When the Mg–Al complex (Mg_Ga–Al_Ga) in wurtzite gallium nitride (P63mc, #186) (charge 0, spin 1/2, about C1 symmetry, nucleus: Ga with 4 N at 1.91 to 1.96 Å, 5.0 Å from the atom with the most spin) is calculated with HSE06 (remark: may not be the lowest state of this charge; not fully relaxed; the cell is far too small for this state), the nuclear quadrupole coupling constant (NQCC) of gallium-69 is -10.8 MHz, the EFG asymmetry parameter η is 0.31, the Voronoi spin population of the atom is -0.001 electrons, the l = 0 projected spin population in the atom's PAW sphere is -0.002 electrons and the integrated d spin density inside the atomic PAW sphere is 0.003 electrons.

We ran r2SCAN on HSE06 geometries on the Mg–C complex (Mg_Ga–C_O) in monoclinic gallium(III) oxide (charge +2, spin 1/2, on the O site with 3 Ga at a mean 1.91 Å and the Ga site with 6 O at a mean 2.00 Å, about C1 symmetry, nucleus: Ga with 5 O at 1.88 to 2.05 Å, 2.49 Å from the atom with the most spin) and found that its nuclear quadrupole coupling constant (NQCC) of gallium-69 is 25.5 MHz and its Voronoi spin population of the atom is 0.025 electrons.